Calculated properties

At the r2SCAN+rVV10 level, La6NiTe5 (C2/m) shows a La–Ni nearest-neighbor distance of 2.91 angstrom and a La–Te nearest-neighbor distance of 3.21 angstrom.